| formula | symmetry | case | method | remark | result |
|---|---|---|---|---|---|
| Nb$_{4}$N$_{3}$ | I4/mmm, No. 139 | H$_{i}$, at 1 bar H$_{2}$, assuming no compound formation | r²SCAN+rVV10 on rescaled r²SCAN geometries | not checked against measurements; beyond the dilute limit, so only a formal value | log10 of the solubility in H atoms per host atom (100 °C) 3.2; log10 of the solubility in H atoms per host atom (400 °C) -0.1; log10 of the solubility in H atoms per host atom (800 °C) -1.5 |
| wurtzite GaN | P6$_{3}$mc, No. 186 | Mn$_{Ga}$-Be$_{Ga}$, charge +1, spin 1, about Cs symmetry, nucleus: Ga with 4 N at 1.93 to 2.02 Å, 3.2 Å from the atom with the most spin, mean of 2 alike | PBEsol on HSE06 geometries | - | quadrupole coupling eQVzz/h of ⁶⁹Ga 21.7 MHz; net spin on the atom (in its Voronoi cell) 0.009 electrons |